Calculated properties

## 4H-SiC(11$\bar{2}$0) with adsorbed H covering the rest of the surface, band of the bend of SiH bonded to three C (the highest in wavenumber of 3 such; one mode per cell) at the reacting site after the step SiH4(g) → SiH3* + H* (at two bonded surface atoms (bare Si and bare C)), slab model with a cell area of 1.1 nm²
PBEsol results
remark: not checked against measurements; the product may have lower forms; rough, from few k-points
IR band intensity per simulation cell (sum over both field directions parallel to the surface): 43 km/mol

## Er-doped anatase TiO$_2$ with 2 Er substituting for Ti and 1 oxygen vacancy per 8 formula units, lowest in energy of the arrangements tried, cell shape and volume relaxed, space group P1, parent anatase cell axes with a ≤ b
LDA results
remark: the same calculation in r2SCAN+rVV10 missed its lab check; the anatase cell is probably only metastable; the anatase cell is partly reconstructed
soft-mode frequency (E ∥ a): 445 cm⁻¹
b-axis soft-mode frequency: 125 cm⁻¹
ω$_{soft}$ (E ∥ c): 365 cm⁻¹
soft-mode dielectric strength normalised to the sum over all polar phonons (E ∥ a): 0.10
fraction of the b-axis ionic permittivity due to the soft mode: 0.17
c-axis soft-mode contribution normalized to the c-axis ionic dielectric constant: 0.18